DFT results

Compound, Case, Functional, Remark, Gibbs free energy increase at 25 °C between the two points that define the ωB97M-V barrier [kJ/mol]
"oxidative attack of aqueous H2O2, accompanied by the H3O⁺ ion, on the Ga–P bond of the Ga(OH)2(H2O)-PH2 cluster representing GaP", "nonconcerted oxidation, 3 additional explicit H₂O, 1 M preformed etchant complex", B3LYP-D4/C-PCM, "this method missed its lab check; the metal has fewer neighbors than in many solids, so may react far more easily than its film; the metal may hold too few waters; ωB97M-V's barriers on metals are below measured ones", 79.9
B–O bond scission by H2SO4(aq) in the B(OH)2-OSi(OH)3 cluster model of borosilicate glass, "reactants plus 3 explicit H2O, preformed etchant complex conc. 1 M, associative mechanism", B3LYP-D4/C-PCM, this method missed its lab check, 37.3
the aqueous cleavage of the Si-Si bond of Si(SiH3)2(OH)-SiH3 (a cluster model of silicon) by HF with H3O⁺, "3 further explicit waters, etchant at 1 mol/L, its parts already together, associative path", B3LYP-D4/C-PCM, this method missed its lab check, 133.6
the aqueous cleavage of the Si-O bond of Si(OH)2F-OSi(OH)3 (a cluster model of SiO2) by water (helped by HF), "3 further explicit waters, etchant at 1 mol/L, associative path", B3LYP-D4/C-PCM, this method missed its lab check, 77.4
aqueous-phase Si–F scission of Si(OH)3-F by the OH⁻ ion, "microsolvated by 3 extra waters, 1 mol/L etchant, associative route", B3LYP-D4/C-PCM, this method missed its lab check, 63.9
Si–Si bond scission in Si(OH)3-SiH3 (Si cluster model) by aqueous F⁻ in the presence of NH4⁺, "reactants plus 3 explicit H2O, preformed etchant complex conc. 1 M, associative mechanism", B3LYP-D4/C-PCM, this method missed its lab check, 75.8
aqueous cleavage of the Si-O bond of SiF2-O in the ring SiF2O(SiH2O)3 (a cluster model of SiO2) by water (helped by H3PO4), "microsolvated by 3 extra waters, 1 mol/L etchant, associative route", B3LYP-D4/C-PCM, this method missed its lab check, 51.1
the aqueous cleavage of the Si-C bond of Si(CH2SiH3)(OH)2-CH2SiH3 (a cluster model of SiC or SiCO) by acid hydrolysis with H3O⁺, "3 further explicit waters, etchant at 1 mol/L, direct path with no adduct", B3LYP-D4/C-PCM, "this method missed its lab check; a lower path may exist; probably too high, as the hydronium must stay beside the bond", 154.5
Si–N bond-breaking reaction between H3PO4 and Si(OH)3-NH2 (silicon nitride in the cluster approximation) under aqueous conditions, "1 further explicit water, etchant at 1 mol/L, associative path", B3LYP-D4/C-PCM, this method missed its lab check; ωB97M-V's Si-N barriers are far below those from measured etch rates, 16.6
Si–H oxidation in Si(SiH3)F2–H (Si model cluster) by HO2⁻(aq), "3 additional explicit water molecules, 1 M etchant, stepwise oxidation", B3LYP-D4/C-PCM, this method missed its lab check, 50.8
the aqueous cleavage of the Si-C bond of Si(OH)2F-CH2SiH3 (a cluster model of SiC or SiCO) by F⁻, "3 further explicit waters, etchant at 1 mol/L, associative path", B3LYP-D4/C-PCM, this method missed its lab check, 165.7
Hf–N bond cleavage in Hf(OH)3-NHHf(OH)3 (a cluster model of an oxidized hafnium nitride surface) by H3PO4 in aqueous solution, "plus 3 explicit H2O, etchant conc. 1 M, route beginning with attachment of the incoming group to the metal", B3LYP-D4/C-PCM, "this method missed its lab check; rough, as its top isn't a saddle; the metal has fewer neighbors than in many solids, so may react far more easily than its film; the metal may hold too few waters; ωB97M-V's barriers on metals are below measured ones; forms with a further bridge, which can be much lower, were left out", 53.0